We ran r2SCAN+rVV10 on Tl3O2 in P-3m1 and found that its V/N is 20 Å³/atom. We ran PBEsol on titanium dioxide in C2/m, no. 12 and found that its static k value is 159. Experimentally, TiO2 (tetragonal) has a static permittivity of 100 (at 1 MHz).